According to DFT-PBEsol, the (10-10) surface of SrNaAs [#189] (20.2 Å slab) has a mean nearest-neighbour (NN) spacing of 3.014 angstrom, a slab thickness d between the centres of the outermost atoms of 18.85 angstrom and a minimum atomic pair distance r_min of 2.878 angstrom.